DFT results

At the rev-vdW-DF2//r2SCAN+rVV10 level, the reaction SiH2Cl2(g) → SiH2Cl* + Cl* (dissociative adsorption) at two bonded surface atoms (bare Si and bare Si) on H-terminated Si(110) except at the reaction site (1.25 nm² simulation cell) (remark: r2SCAN+rVV10 missed its lab check on barriers) shows a transition-state energy relative to the adsorbed state of 0.09 eV, a transition state energy with respect to the isolated reactants of -0.30 eV, an activation energy for the back reaction of 1.80 eV and an Ea,overall (largest energy increase from any state to a later one) of 0.09 eV.
At the HSE06-D3(BJ)//r2SCAN+rVV10 level, the reaction N-H* + Ru(EtCp)(dmpd) → N-Ru(EtCp)* + Hdmpd (Ru(EtCp)(dmpd) = (2,4-dimethylpentadienyl)(ethylcyclopentadienyl)ruthenium) at a full inhibitor layer of butanal (bound by butanal → C4H8O*; 0.9 per nm²) on amorphous Si3N4 surface with 4.3 NH2 nm⁻² and 4.3 NH nm⁻² (1.16 nm² periodic slab model) (remark: not checked against measurements; crowded by its periodic images; from a constrained structure, not a true saddle; its edge-sharing tetrahedra may be unusually reactive; one patch of a glass that a learned potential made; the slab has a lower form) shows a ΔE‡ (from the adsorbed state) of 1.75 eV.
According to r2SCAN+rVV10, the reaction hexyne → C6H10(HO)* (in which the surface's Si-O bond parts, with what it took from the surface in brackets; hexyne = 3-hexyne) on amorphous SiO2 film surface with an areal OH density of 4.1/nm² (1.45 nm² periodic slab model) (remark: this method missed its lab check on barriers; one patch of a glass that a learned potential made; the slab has a lower form) has a ΔE‡ (from the adsorbed state) of 2.08 eV and a TS energy relative to separated reactants of 1.21 eV.
At the HSE06-D3(BJ)//r2SCAN+rVV10 level, the reaction Si2H6(g) → Si2H5* + H* (dissociative adsorption; Si2H5 goes to the Ge atom and H to the Si atom) at neighbouring atoms of two dimers in one row (bare Si and bare Ge) on 2×1 reconstruction of the clean Si(001) surface (2.36 nm² simulation cell) (remark: r2SCAN+rVV10 missed its lab check on barriers; a state with two lone dangling bonds may have a lower, spin-polarized form) shows a transition-state energy relative to the adsorbed state of 0.56 eV, a transition state energy with respect to the isolated reactants of -0.25 eV, an activation energy for the back reaction of 1.93 eV and an Ea,overall (largest energy increase from any state to a later one) of 0.56 eV.